formula; theory; result
B2 surface species on a RuAl(100) slab with aluminum termination; rev-vdW-DF2; "shortest bond from adsorbate B to surface Al 1.99 Å; shortest bond from adsorbate B to surface Ru 2.14 Å; B-B bond length within the adsorbate 1.60 Å"
BBB adsorbed on Al-terminated θ-CuAl2(001); rev-vdW-DF2; "shortest bond from adsorbate B to surface Al 2.05 Å; shortest bond from adsorbate B to surface Cu 2.10 Å; longest B-B bond length within the adsorbate 1.62 Å"